First-principles data

r²SCAN predicts that the (110) surface of orthorhombic NiGe (Pnma) (4.3 Å film) has a work function of 4.90 eV.

TASK gives a neutral Cd-on-Zn antisite (site 1 of 2) in CdZn5O6 (P31m) (36-atom cell) a calculated widest gap near the Fermi level of 1.639 eV and a calculated gap between filled and empty levels of 1.639 eV.

HSE gives Ti3GeO8 (P2, No. 3) a lattice constant a of 4.490 Å, a lattice constant b of 5.429 Å and a lattice constant c of 4.850 Å.

r²SCAN predicts that the (111) surface of dinickel boride (Fm-3m, No. 225) (thickness t = 8.3 Å) has a mean distance to the nearest neighbour of 2.077 Å, a distance between the film's outermost nuclei of 6.829 Å and a shortest distance between two atoms of 2.076 Å.

r²SCAN gives yttrium niobate (I41/amd, No. 141) a hole mass (harmonic mean over directions) of 1.539 m_e.

r²SCAN predicts that a neutral interstitial C atom in TiZr3Hf3N8 (R-3m, No. 166) (calculated in a cell of 60 atoms) has a largest shift of a host atom of 1.055 Å.

r²SCAN+D3(BJ) gives Hg2MgO3 (P1, No. 1) an energy of formation of -1.17 eV/atom.

r²SCAN predicts that the (001) surface of HfCu2SSe2 (C2/m, No. 12) (thickness t = 19.9 Å) has a calculated smallest direct gap of 0.720 eV.

BEEF-vdW gives the (100) surface of In7Pd2Sc (I4/mmm, No. 139) (thickness t = 6.8 Å) a density of states within about 0.2 eV of the Fermi level of 0.666 states/eV per atom.

r²SCAN gives a neutral Ti vacancy (15-fold site) in FeTi10Sb5 (C2, No. 5) (calculated in a cell of 32 atoms) (remark: doubtful) a density of states within about 0.4 eV of the Fermi level of 0.889 states/eV per atom, a spin polarisation near the Fermi level of 4.35 %, a net spin moment of the cell of 1.914 μB and a largest spin moment on one atom of 2.541 μB.

HSE gives a neutral Mg vacancy (site 7 of 7) in Mg14GaSn (Amm2) (32-atom cell) a density of states within about 0.4 eV of the Fermi level of 0.332 states/eV per atom.

r²SCAN predicts that the (11-20) surface of LuLi2KSb2 (P-3m1, No. 164) (thickness t = 11.5 Å) has a surface energy of 0.51 J/m2.

HISS gives AlCr4W (F-43m, No. 216) a density of states within about 0.4 eV of the Fermi level of 0.345 states/eV per atom.

HSE predicts that an atomically thin sheet of Pd2MnO6 (P-31m, No. 162) (1L nanosheet) has a mean electron mass of 1.05 m_e.

GGA-PBEsol gives a (110) film of Au3Sn2Sb (about 13 Å thick (on the ordered crystal's own axes), with In for the outermost Sn) a calculated band gap of 0.00 eV.

HSEsol predicts that the (110) surface of CrMo4Ta3 (P4/mmm, No. 123) (thickness t = 8.9 Å) has a density of states within about 0.2 eV of the Fermi level of 0.575 states/eV per atom.

HSE predicts that the (11-20) surface of GaCdAsS (R3m, No. 160) (thickness t = 12.1 Å) has an ionization energy of 5.84 eV.

PET-OMAD-S (machine-learned potential) predicts that Al4B2As3Sb3 (Cm, No. 8) has an energy of formation of 0.00 eV/atom.

r²SCAN predicts that Cu2Bi2SrBaS6 (Amm2, No. 38) has a mean distance from Sr to its 6 nearest neighbours of 3.089 Å.

r²SCAN+SOC predicts that the (100) surface of Pt5Rh2Mo2 (C2/m, No. 12) (thickness t = 12.4 Å) (remark: doubtful: it includes the strain energy of another functional's geometry) has a surface energy of 2.31 J/m2.

PET-OMat-S (machine-learned potential) predicts that Cd replacing Zn in GaZnCuSe3 (Cm, No. 8) (substituted fraction x = 1/6) has a substitution energy of 0.29 eV.

GGA-PBEsol gives a neutral interstitial H atom in tin sesquiselenide (Cc, No. 9) (Se-rich limit, 30-atom supercell) a defect formation energy of 0.34 eV.

PBEsol+D3(BJ) predicts that the (101) surface of Bi2CaF8 (I4/mmm, No. 139) (thickness t = 10.0 Å) has an electron affinity of 3.49 eV.

HSE predicts that In5Rh6La (Cmmm, No. 65) (remark: doubtful: it includes the strain energy of another functional's geometry) has an energy of formation of -0.70 eV/atom.

vdW-DF-C09 gives a slab cut parallel to the (010) plane of NiIrO4 (~12 Å thick ({110} of the parent tetragonal lattice), outermost O replaced by S) a work function of 5.67 eV.

r²SCAN gives a neutral native Sb interstitial in Al5Ga3Sb8 (R3m, No. 160) (calculated in a cell of 48 atoms) a largest shift of a host atom of 2.342 Å.

GGA-PBEsol gives GaCoRuV (F-43m, No. 216) a volume of 12.4 Å³/atom.

DFT-LDA predicts that Mn3Ge (Pm-3n) (remark: doubtful) has an energy of formation of -0.08 eV/atom.

GGA-PBEsol predicts that neutral antisite Ga on the Sb sublattice in GaGeSb (R-3m, No. 166) (24-atom supercell, elemental reference states) has a defect formation energy of 0.72 eV.

HSE gives a neutral Zn vacancy (site 1 of 5) in Zn5MgS3Te3 (P3m1, No. 156) (calculated in a cell of 36 atoms) a calculated gap between filled and empty levels of 0.000 eV and a largest spin moment on one atom of 0.047 μB.

GGA-PBEsol gives Ag substituting for Hg in TlHgAsS3 (Cmce) (1 in 4) a mean distance from the doped site to its 4 nearest neighbours of 2.483 Å and a change in volume per atom of -1.236 %.

HSE predicts that Cu replacing Ag in Sn5Ag (Fmmm, No. 69) (substituted fraction x = 1/4) has a density of states within about 0.4 eV of the Fermi level of 0.392 states/eV per atom.